DFT results

MACE-MPA-0 (machine-learned potential) gives cubic Cu3BiSe4 [P-43m, no. 215] a frequency of the lowest Γ-point optical mode (negative values denote imaginary frequencies) of 45.28 cm^-1.
r2SCAN-L predicts that trigonal Pt2Ni3Pb4 [P3m1, no. 156] has a density of states N(E) averaged over approximately EF ± 0.2 eV of 0.555 states/eV per atom.
DFT-HSE06 gives D022 VAl3 (-1% (110) biaxial strain) a density of states N(E) averaged over approximately EF ± 0.2 eV of 0.110 states/eV per atom, a strain-induced change in total energy of 3.199 meV atom⁻¹ and an average in-plane normal stress (+ tensile, − compressive) of -3.603 GPa.
DFT-HSE06 predicts that LiZrPd2 [P63/mmc] has a density of states N(E) averaged over approximately EF ± 0.2 eV of 0.441 states/eV per atom, an arithmetic mean of the Voigt and Reuss shear moduli of 41.53 GPa, a Hill-averaged Young's modulus of 111.6 GPa, a stiffness matrix element C11 of 162.7 GPa, a stiffness matrix element C12 of 90.04 GPa and a stiffness matrix element C13 of 88.55 GPa.
DFT (LDA) gives tetragonal Ni7AlGe2 [I4/mmm, no. 139] a density of states N(E) averaged over approximately EF ± 0.2 eV of 0.441 states/eV per atom.
DFT (LDA) gives tetragonal ordered In0.5Al0.5Te [I-42d, no. 122] an average electron effective mass of 0.31 m_0.
DFT-r2SCAN predicts that a two-dimensional (2D) nanosheet of Ge2Bi2Se5 has a conduction band minimum below the vacuum level of 4.76 eV.
DFT-HSE06 predicts that rhombohedral ordered BeZnS0.5Te1.5 [R3m, no. 160] has a theoretical density of 5.019 g/cm^3, a mean nearest-neighbour (NN) spacing of 2.370 Å, a lattice parameter a of 4.042 Å, a c lattice constant of 39.55 Å and a mean distance d_avg of the 4 nearest atoms from the Be site of 2.415 Å.
DFT-r2SCAN gives Ru3Ni2GeSi4 [Amm2] (on the lattice of Co3Ni2GeSi4) a density of states N(E) averaged over approximately EF ± 0.2 eV of 0.209 states/eV per atom.
DFT-r2SCAN predicts that Sr2Mg2ZnHg3Si4 [Cm] has a theoretical density of 6.294 g/cm^3, a mean nearest-neighbour (NN) spacing of 2.702 Å, a lattice parameter a of 17.63 Å, a b of 4.356 Å, a c lattice constant of 7.617 Å and a conventional unit cell angle β of 115.2 degrees.
DFT-HSE06 gives orthorhombic MnRhNiZn [Pmmm, no. 47] a calculated Eg of 0.00 eV.
MACE-MPA-0 (machine-learned potential) gives rhombohedral Sn8Si7C [R3m, no. 160] an arithmetic mean of the Voigt and Reuss shear moduli of 23.74 GPa, a Hill-averaged Young's modulus of 63.72 GPa, a stiffness matrix element C11 of 101.0 GPa, a stiffness matrix element C12 of 50.14 GPa, a stiffness matrix element C13 of 47.79 GPa and a stiffness matrix element C33 of 112.5 GPa.
DFT-r2SCAN predicts that rhombohedral CaTiCl6 [R-3, no. 148] has an arithmetic mean of the Voigt and Reuss shear moduli of 13.96 GPa, a Hill-averaged Young's modulus of 34.41 GPa, a stiffness matrix element C11 of 37.64 GPa, a stiffness matrix element C12 of 6.61 GPa and a stiffness matrix element C13 of 16.00 GPa.
DFT-r2SCAN gives rhombohedral BaNiCu2 [R3m, no. 160] (-1% (0001) biaxial strain) a lattice parameter a of 4.159 Å, a c lattice constant of 16.19 Å, a theoretical density of 6.635 g/cm^3, a mean nearest-neighbour (NN) spacing of 2.553 Å, a minimum first-shell coordination distance d_min of Ba of 2.965 Å and a maximum distance from Ba to its first-shell neighbors of 2.986 Å.
DFT-r2SCAN gives tetragonal Ta2Cr3 [I4/mmm, no. 139] a ΔHf of 0.16 eV atom⁻¹.
DFT-HSE06 gives hexagonal LaZnGe [P6_3/mmc, no. 194] a bulk modulus of 75 GPa.
DFT-PBEsol predicts that Ru2AgCu5 [P3m1] has an atomic volume of 12.7 Å3/atom.
DFT-r2SCAN predicts that hexagonal ZnS [P6_3mc, no. 186] (+3% (0001) biaxial strain) has a strain-induced change in total energy of 16.90 meV atom⁻¹ and an average in-plane normal stress (+ tensile, − compressive) of 4.466 GPa.
AM05 predicts that monoclinic NiSn2P3 [Cm, no. 8] has a density of states N(E) averaged over approximately EF ± 0.4 eV of 0.286 states/eV per atom.
rVV10 gives monoclinic C5H8F4N2O [C2/c, no. 15] (P = 1 GPa) (remark: without LO-TO splitting) an ω_max(Γ) of 3053 cm^-1.
MVS predicts that rhombohedral LaCuF6 [R-3, no. 148] has a net magnetic moment μ of 0.25 μ_B/atom.
rev-vdW-DF2 predicts that trigonal Hf3B2N [P-3m1, no. 164] (-1.2% uniaxial deformation along [0001]) has a density of states N(E) averaged over approximately EF ± 0.2 eV of 0.260 states/eV per atom.
MACE-MPA-0 (machine-learned potential) gives tetragonal FeCo2Ir2ZnGa2 [P-4m2, no. 115] an atomic volume of 13.2 Å3/atom.
PET-OMat-S (machine-learned potential) gives monoclinic BaPd2P2 [C2/m, no. 12] (P = 3 GPa) an atomic volume of 19.1 Å3/atom.
GLLB-SC gives hexagonal CsPbCO3H [P-6m2, no. 187] (P = 1.5 GPa) a harmonic mean of the directional hole effective masses of 0.279 m_0.
PET-MAD-S 1.6 (machine-learned potential) predicts that rhombohedral RbK2Cu3As2 [R-3m, no. 166] has an arithmetic mean of the Voigt and Reuss shear moduli of 14.28 GPa, a Hill-averaged Young's modulus of 36.59 GPa, a stiffness matrix element C11 of 44.88 GPa, a stiffness matrix element C12 of 16.04 GPa, a stiffness matrix element C13 of 18.74 GPa and a stiffness matrix element C33 of 56.15 GPa.
DFT-r2SCAN predicts that tetragonal CeIrAl4Ga2 [P4/mmm, no. 123] (shear strain of +6.75% between the [110] and [001] directions) has a mean nearest-neighbour (NN) spacing of 2.545 Å, a minimum first-shell coordination distance d_min of Al of 2.492 Å and a maximum distance from Al to its first-shell neighbors of 3.080 Å.
DFT-r2SCAN gives Hg2ZnSTe2 [I-4m2] an arithmetic mean of the Voigt and Reuss shear moduli of 17.02 GPa, a Hill-averaged Young's modulus of 45.68 GPa, a stiffness matrix element C11 of 77.98 GPa, a stiffness matrix element C12 of 26.09 GPa, a stiffness matrix element C13 of 41.21 GPa and a stiffness matrix element C33 of 61.63 GPa.
DFT-r2SCAN predicts that orthorhombic InCuS [Pnma, no. 62] (remark: doubtful: it includes the strain energy of another functional's geometry) has a ΔHf of -0.28 eV atom⁻¹.
MACE-MPA-0 (machine-learned potential) gives hexagonal ZnWN2 [P6_3mc, no. 186] (P = 20 GPa) an atomic volume of 10.0 Å3/atom.
optB88-vdW predicts that tetragonal Sc2PdSb3 [P-4m2, no. 115] (-1.5% (001) biaxial strain) has a density of states N(E) averaged over approximately EF ± 0.2 eV of 0.599 states/eV per atom.
PET-MAD-S 1.6 (machine-learned potential) gives tetragonal Rb2SnH5F [I4mm, no. 107] a ΔHf of -0.53 eV atom⁻¹.